First-principles data

cubic perovskite CsHgF3 (Pm-3m), -3.6% biaxial strain in the (111) plane by DFT-r2SCAN => me* 0.35 m_0
ordered Rb0.2Cs0.8F (C2/m) by DFT-PBEsol => me* 0.41 m_0